Simulation summary

| Compound | Symmetry | System | Theory | Result |
|---|---|---|---|---|
| Ag1 Cl2 Cs1 (100) surface | P4/nmm | 7.4 Å thick layer | HSE | ⟨d_NN⟩ 2.812 Å; distance between the top and bottom atomic planes of the slab 5.346 Å; minimum nearest-neighbour distance 2.495 Å |
| C2 N1 Zr6 | - | (101) film, ~10 Å slab cut parallel to {301} of the tetragonal parent structure, with Si occupying the outermost C sites | GGA-PBEsol | ⟨d_NN⟩ 2.298 Å; vertical height h between the lowest and highest atoms 9.901 Å; substituent–host NN distance in the slab 2.638 Å |
| Ge1 Sb1 Te1 | Pnna | sheet, 2-layer | r²SCAN+D3(BJ) | ⟨d_NN⟩ 2.606 Å; vertical height h between the lowest and highest atoms 10.01 Å; average spacing between neighboring layers 6.376 Å |
| Pt1 Se4 Te1 | C2/m | sheet, 3-layer | rVV10 | ⟨d_NN⟩ 2.638 Å; vertical height h between the lowest and highest atoms 14.58 Å; average spacing between neighboring layers 5.677 Å |